Task: estimate the PBEsol on HSE06 geometries result for a Si vacancy (charge +1; spin moment 1 μB; 4.8 Å into the Si from the interface; nearest its centre are Si at 1.9 Å, Si at 2.0 Å and Si at 2.4 Å) in a stack of SiO2/Si(001) (model 3) (remark: atoms' shifts narrowly missed their lab check; one small model of the interface).
Answer: defect-induced initial-state ΔEB(Si 2p) for one atom at a distance of 1.9 Å from the defect center 1.02 eV, defect-induced initial-state ΔEB(Si 2p) for one atom at a distance of 2.0 Å from the defect center 0.78 eV, defect-induced initial-state ΔEB(Si 2p) for one atom at a distance of 2.4 Å from the defect center 0.36 eV, defect-induced initial-state ΔEB(Si 2p) for one atom at a distance of 2.5 Å from the defect center 0.72 eV, defect-induced initial-state ΔEB(Si 2p) for one atom at a distance of 3.4 Å from the defect center 0.59 eV and defect-induced initial-state ΔEB(Si 2p) for one atom at a distance of 3.5 Å from the defect center 0.50 eV